Simulation summary

Calculations on the PtCoFe (1 0 0) surface (#107) (4.0 Å film) with r2SCAN meta-GGA yield a vacuum work function of 4.51 eV.
With HSE06 hybrid DFT, we obtain for CsK2HSe2O8 (Cm) (remark: doubtful: the cell and its end members may not have kept one structure) an excess enthalpy over a mechanical mixture of C2/m Cs3HSe2O8 and C2/m K3HSe2O8 of 6.239 meV/atom.
With BEEF-vdW, we obtain for the InAuHf (11-20) surface (#187) (9.3 Å film) (remark: doubtful) an electronic density of states near the Fermi level (within about 0.2 eV) of 0.710 states/eV per atom.
With HSE06 hybrid DFT, we obtain for Sn2Ir (#225) an electronic density of states near the Fermi level (within about 0.2 eV) of 0.350 states/eV per atom and a ⟨vF⟩ of 9.233 10⁵ m/s.
Calculations on Fe substituting for In (site 5 of 8) in In8PAs7 (Cm) (1 in 16) with MACE-MPA-0 (machine-learned potential) yield a substitutional energy of 1.73 eV.
Calculations on a neutral Ta vacancy (6-fold site) in MgTiTa2O8 (C2) (24-atom cell, from the pure elements) with HSE06 hybrid DFT (remark: doubtful: it includes the strain energy of another functional's geometry) yield an E_f of 17.32 eV.
Calculations on V2BaF6 (#162) with r2SCAN meta-GGA (remark: not the ground state) yield an average volume per atom of 16.2 Å³ per atom.
With r2SCAN meta-GGA, we obtain for the Ga3Co4V (1 0 0) surface (#139) (4.0 Å film) (remark: doubtful) a calculated band gap of 0.00 eV.
With HSE06 hybrid DFT, we obtain for SnZrHf (#62) an electronic density of states near the Fermi level (within about 0.4 eV) of 0.605 states/eV per atom.
Calculations on the NiHf2GeSi (0 1 0) surface (#12) (7.7 Å film) with GGA-PBEsol yield an electronic density of states near the Fermi level (within about 0.2 eV) of 0.771 states/eV per atom.
With PET-OMat-S (machine-learned potential), we obtain for SnPdNi5Sr2 (#8) an aggregate shear-wave velocity VS of 1.893 km/s and a Debye temperature (elastic) of 242.9 K.
With r²SCAN+SOC, we obtain for a neutral Nb-site vacancy (VNb) (site 3 of 3) in Ir7Nb5 (#25) (24-atom cell) an electronic density of states near the Fermi level (within about 0.4 eV) of 0.813 states/eV per atom.
With GGA-PBEsol, we obtain for Ni2Rh2Pd (Immm) a total magnetic moment per atom of 0.21 Bohr magnetons per atom.
Calculations on NiIrNbMg (#216) with AM05 yield an electronic density of states near the Fermi level (within about 0.4 eV) of 0.869 states/eV per atom.
With rev-vdW-DF2, we obtain for Fe3MnSe4F4 (#156) (remark: doubtful: the cell and its end members may not have kept one structure) an excess enthalpy over a mechanical mixture of P3m1 MnSeF and P3m1 FeSeF of 10.71 meV/atom.
Calculations on the MnSr2O3F (1 0 0) surface (#129) (3.8 Å film) with r²SCAN+rVV10 (remark: not the ground state; doubtful: it includes the strain energy of another functional's geometry) yield a surface energy γ of 0.98 J m⁻².
Calculations on substitutional As on the Sn site (AsSn) in SnTe3 (#123) (1 in 8) with GGA-PBEsol yield an electronic density of states near the Fermi level (within about 0.4 eV) of 0.468 states/eV per atom.
Calculations on the (10-10) surface of Ti3Ir2Ge3 (P-62m) (6.1 Å film) with r2SCAN meta-GGA yield a vacuum work function of 4.53 eV.
With rSCAN, we obtain for a neutral Al-site vacancy (VAl) in Al3Pd5 (#193) (32-atom cell, Al-rich) (remark: doubtful: it includes the strain energy of another functional's geometry) an E_f of 2.69 eV.
With TM, we obtain for C substituting for N in Ba2IrAgN (P4/mmm) (1 in 6) a substitutional energy of 1.48 eV.
Calculations on S substituting for N (3-fold site) in SrN6 (Fddd) (1 in 36) with PBEsol+D3(BJ) (remark: doubtful: it includes the strain energy of another functional's geometry) yield a substitutional energy of 1.14 eV.
With rVV10, we obtain for a 2D form of TlCaBr3 (#11) (1 layer) an E_vac − E_VBM of 6.49 eV.
Calculations on Cu6Pt (#148) with HSE12s yield a calculated band gap of 0.00 eV.
With r2SCAN meta-GGA, we obtain for the HfScN2 (1 1 0) surface (#123) (6.7 Å film) a calculated band gap of 0.00 eV.